DFT results

A15 trichromium silicide, -3% biaxial strain in the (111) plane, other dimensions held by PET-OMAD-S (machine-learned potential) (remark: without LO-TO splitting) → highest phonon wavenumber at q = 0 (without LO–TO splitting) 512 1/cm